First-principles data

MnCu4In (P63mc), (10-10) surface, 8.4 Å film by PBEsol+DMFT -> largest lasting magnetic moment of any d shell in the paramagnetic regime 3.838 μB, maximum equal-time d-shell moment 3.918 μB
wolframite-type InVO4 (P2/c) by PBEsol+DMFT -> largest lasting magnetic moment of any d shell in the paramagnetic regime 0.019 μB, maximum equal-time d-shell moment 1.454 μB
La2PdZnO6 (R-3), neutral vacancy on the La sublattice, 30 atoms/cell by PBEsol+DMFT -> largest lasting magnetic moment of any d shell in the paramagnetic regime 0.096 μB, maximum equal-time d-shell moment 1.191 μB
CaFeO3 (Pnma), (100) surface, 10.5 Å film by PBEsol+DMFT -> largest lasting magnetic moment of any d shell in the paramagnetic regime 3.766 μB, maximum equal-time d-shell moment 3.920 μB
(11-20)-oriented Ru2CoCu surface (P-6m2), 3.9 Å thick film by PBEsol+DMFT -> largest lasting magnetic moment of any d shell in the paramagnetic regime 1.359 μB, maximum equal-time d-shell moment 1.825 μB, quasiparticle mass enhancement 1/Z 2.434
Na2CdMnCl6 (R3), neutral Mn self-interstitial, 30 atoms/cell by PBEsol+DMFT -> largest lasting magnetic moment of any d shell in the paramagnetic regime 4.871 μB, maximum equal-time d-shell moment 4.884 μB
TaRu2In (P4/mmm) by PBEsol+DMFT -> largest lasting magnetic moment of any d shell in the paramagnetic regime 0.058 μB, maximum equal-time d-shell moment 1.470 μB
1T-PdTe2, Pd-site Cd, x_Cd = 16.7% by PBEsol+DMFT -> largest lasting magnetic moment of any d shell in the paramagnetic regime 0.029 μB, maximum equal-time d-shell moment 0.833 μB